| compound | symmetry | system | functional | result |
|---|---|---|---|---|
| titanium monosilicide (TiSi) | Cmmm | (010)-oriented surface, 8.4 Å film | DFT-PBE | density of states within about 0.2 eV of the Fermi level 0.870 states/eV per atom |
| Zn$_{5}$HgS$_{3}$Se$_{3}$ | P3m1 | - | HSE06@PBE | theoretical widest gap near the Fermi level 1.848 eV; theoretical gap between filled and empty levels 1.848 eV |